Simulation summary

1. tetragonal VCuGa₂ (space group P4/mmm): HSE06 (remark: without LO-TO splitting) maximum zone-center phonon frequency (no LO-TO splitting) 283 cm^-1
2. trigonal VReS₃Te (space group P3m1), constrained to the MoReS₃Te lattice: rVV10 (remark: without LO-TO splitting) maximum zone-center phonon frequency (no LO-TO splitting) 400 cm^-1